Within LDA, Ti3Ni5Al4 (Pmm2) is found to have a N(E) within ~0.4 eV of E_F of 0.796 states/eV per atom.

Pb3MgHg2Te6 (No. 65) (at 2 gigapascals) was studied in r2SCAN, where its N(E) within ~0.4 eV of E_F equals 0.258 states/eV per atom.